First-principles data

| Formula | Symmetry | System | Method | Remark | Result |
|---|---|---|---|---|---|
| PdSi (palladium silicide) | Pnma | suspended 0.43 nm diameter [001]-oriented nanowire, 6 atoms per unit cell, composition Pd3Si3 | PBEsol + non-self-consistent spin-orbit coupling on rescaled r2SCAN geometries | partly reconstructed from the ideal cut | smeared DOS at EF (Fermi level inside the gap) 0.0001 states/(eV atom) |
| TaC (tantalum carbide) | Fm-3m | isolated 0.22 nm thick (100) slab, 1-atomic-layer slab | PBEsol on rescaled r2SCAN geometries | - | Fermi-level DOS per atom 0.600 states/(eV atom) |
| Mo2N | I41/amd | free-standing 0.93 nm diameter [100] nanowire, 24 atoms per repeat, as Mo16N8 | PBEsol on rescaled r2SCAN geometries | - | Fermi-level DOS per atom 0.586 states/(eV atom) |
| MoSi2 (molybdenum silicide) | I4/mmm | isolated 2.94 nm thick (110) slab, slab of 13 atomic layers, ordered F adlayer (5.6 atoms/nm²) on the top surface | PBEsol on rescaled r2SCAN geometries | - | N(EF) per atom of the conductor 0.195 states/(eV atom) |
| Al-V compound Al3V | I4/mmm | antisite mixing between the sublattices, D0₂₂, long-range order parameter S = 0.75 (S = 1 fully ordered, S = 0 random), ferromagnetic starting moments | LDA on PBEsol geometries | - | Fermi-level DOS per atom 0.49 states/(eV atom); E − E_perfect per atom 0.115 eV per atom |
| Ru2Al3 | I4/mmm | antisite disorder, long-range order parameter 0.75, where 1 is ordered and 0 random, begun with parallel moments | LDA on PBEsol geometries | relaxed without spin | Fermi-level DOS per atom 0.42 states/(eV atom); E − E_perfect per atom 0.182 eV per atom |
| amorphous Ni5Al3 | - | melt-quenched, begun with parallel moments | LDA on PBEsol geometries | a learned potential made the glass | DOS(EF) 0.59 states/(eV atom); energy above the Cmmm crystal 0.177 eV/atom |
| Rh-Al compound RhAl | Pm-3m | randomly distributed substitutional Ti on Al sites, concentration 12% on the aluminum sublattice, 6.1 per 100 sites overall | PBEsol | - | Fermi-level DOS per atom 0.39 states/(eV atom) |
| W2N | I41/amd | free-standing 0.46 nm diameter [100] nanowire, 6 atoms per repeat, as W4N2 | PBEsol + non-self-consistent spin-orbit coupling on rescaled r2SCAN geometries | run without spin, though it may be magnetic | Fermi-level DOS per atom 1.48 states/(eV atom) |
| TaSi2 (tantalum silicide) | P6222 | suspended 0.47 nm diameter [0001]-oriented nanowire, 8 atoms per unit cell, composition Ta3Si5 | r2SCAN | another spin state competes | Fermi-level DOS per atom 0.627 states/(eV atom) |
| HfSi2 (hafnium silicide) | Cmcm | isolated 0.83 nm thick (110) slab, 14 atomic layers, symmetric Si termination, as-cut d12 = 0.38 Å to the subsurface Si layer | r2SCAN | - | Fermi-level DOS per atom 0.313 states/(eV atom) |
| Al-Sc compound Al3Sc | Pm-3m | randomly distributed substitutional Zr on Sc sites, concentration 12% on the scandium sublattice, 2.9 per 100 sites overall | PBEsol | - | Fermi-level DOS per atom 0.32 states/(eV atom) |
| Al | Fm-3m | randomly placed Cu atoms on Al sites, 25.0 per 100 lattice sites | r2SCAN on PBEsol geometries | - | Fermi-level DOS per atom 0.32 states/(eV atom) |
| Ni2Si (nickel silicide) | Pnma | isolated 1.23 nm thick (100) slab, 30 atomic layers, symmetric Ni termination, as-cut d12 = 0.63 Å to the subsurface Ni layer | PBEsol on rescaled r2SCAN geometries | - | Fermi-level DOS per atom 0.512 states/(eV atom) |
| NiSi (nickel silicide) | Pnma | V randomly substituted for Ni, 12.0 per 100 lattice sites, i.e. 24% of the Ni sublattice, ferromagnetic initialization | LDA on PBEsol geometries | a cell changed shape, which a film might not allow | Fermi-level DOS per atom 0.50 states/(eV atom) |
| Cu-Al compound CuAl2 | I4/mcm | randomly distributed substitutional In on Al sites, concentration 37% on the aluminum sublattice, 24.8 per 100 sites overall | PBEsol | - | Fermi-level DOS per atom 0.31 states/(eV atom) |